We ran r²SCAN on the H-terminated diamond(111)–VIr interface and found that its specific interfacial energy is 1.77 J m⁻².